Calculated properties

- Mg2ScSn3, (100) film, about 9 Å thick ({110} on the underlying tetragonal axes), with In for the outermost Mg: HSE06 work function 4.00 eV
- orthorhombic K2PtIBr3 [Amm2]: PBEsol volume 34.8 Å³ per atom